Computed values

| Crystal | Space group | System | measured | Method | Remark | Result |
|---|---|---|---|---|---|---|
| GaFeAc2O6 | C2/m, no. 12 | - | - | HSE06 hybrid DFT | - | volume per atom 12.4 Å3/atom |
| Be5Sb2Te4 | I41/amd | interstitial H | - | r2SCAN+rVV10, against HSE06's band edges | - | donor CTL below the CB minimum 1.06 eV; acceptor energy level EA measured from the top of the valence band 0.36 eV; distance of the deepest charge transition level from the closer band edge 0.36 eV; formation energy of H_i⁺ at the VBM 1.56 eV |
| Al2Os3Ru3MgSi7 (1 0 -1) surface | P-1, no. 2 | - | - | r2SCAN+rVV10 | about 0.9 eV more on a face of like energy | ionisation energy I at the semilocal level 3.46 eV; EA (semi-local DFT) 3.07 eV |
| Ag11AlTcO16P3 | P1, no. 1 | - | - | HSE06 hybrid DFT | - | theoretical min. direct gap 1.69 eV |
| YNi2Cu3 | Imm2 | - | - | DFT (PBEsol) | - | bulk modulus B0 145 GPa |
| Tl2Sc9B16 | P-6m2, no. 187 | - | - | r2SCAN meta-GGA | - | ρ_calc 5.24 g/cc; formation energy with respect to competing phases 29 meV/atom; atomisation energy per atom 5.97 eV per atom; D(EF) 0.38 per eV per atom |
| MnZrGe (2 1 0) surface | Pnma, no. 62 | - | - | r2SCAN meta-GGA | - | electron work function 4.31 eV |
| ZrGeSi | Cmcm, no. 63 | - | - | r2SCAN meta-GGA | - | G-modulus 89 GPa; Young modulus 214 GPa |
| Ti7Ge16OsO48 | P2, no. 3 | - | - | HSE06 hybrid DFT | the magnetic order is undecided | max. atomic moment 1.01 μ_B; volume magnetization μ0M 0.03 T |
| CuBe2GaSe4 | I-42m | - | - | r2SCAN meta-GGA | - | G-modulus 42 GPa; Young modulus 107 GPa |
| ScMgIr2 | Fm-3m | (110) surface | - | r2SCAN meta-GGA | - | surface formation energy 1.99 J m-2 |
| NaSn2O6H3 (1 1 -1) surface | Cm, no. 8 | - | - | r2SCAN+rVV10 | - | surface formation energy 0.93 J m-2 |
| MgZnPtO4 | Imma | - | - | HSE06 hybrid DFT | - | formation energy per atom -1.52 eV per atom |
| InCl | P4/nmm | - | - | r2SCAN+rVV10 | - | G-modulus 5 GPa; Young modulus 15 GPa |
| Tl2Zr3B4 | P-3m1, no. 164 | - | - | r2SCAN meta-GGA | - | theoretical energy gap 0.00 eV |
| YNdC | R-3m, no. 166 | - | - | rev-vdW-DF2 | - | ρ_calc 5.68 g/cc; formation energy with respect to competing phases 27 meV/atom; D(EF) 0.79 per eV per atom |
| Al2Si2O7 | C2/c, no. 15 | - | - | r2SCAN meta-GGA | - | magnetic moment per atom 0.00 Bohr magnetons per atom |
| ordered ZnTe0.75Se0.25 | P-43m, no. 215 | - | - | a search for surface states (r2SCAN+rVV10) | - | theoretical surface Eg with a semi-local functional 1.58 eV |
| Ru2Sr7O12 | P2_12_12, no. 18 | - | - | r2SCAN meta-GGA | - | bulk modulus B0 103 GPa |
| Be2Ba2O3Te | R32, no. 155 | - | - | HSE06 hybrid DFT | - | theoretical min. direct gap 3.70 eV; theoretical E_gap with SO coupling 3.27 eV; ρ_calc 4.59 g/cc; formation energy with respect to competing phases 0 meV/atom |
| CaSe | P6_3/mmc, no. 194 | - | CaSe (NaCl type, Fm-3m): band gap = 3.85 eV (single crystal, 2 K, indirect, X conduction band to Γ valence band) | HSE06 hybrid DFT | - | theoretical energy gap 3.20 eV |
| Li5Mo3O12 | P-1 | - | - | r2SCAN+U | the magnetic order is undecided | max. atomic moment 0.45 μ_B; volume magnetization μ0M 0.04 T; ferromagnetic stabilization energy relative to the lowest competing magnetic order 0.0 meV per magnetic atom |
| Ni3CoO6 | R3 | (0001) surface, slab: large | - | r2SCAN meta-GGA | - | adsorption energy E_ads of F at the r2SCAN level 0.59 eV |
| In32BiP31 | P-43m | - | - | r2SCAN+rVV10 | - | magnetic moment per atom 0.00 Bohr magnetons per atom |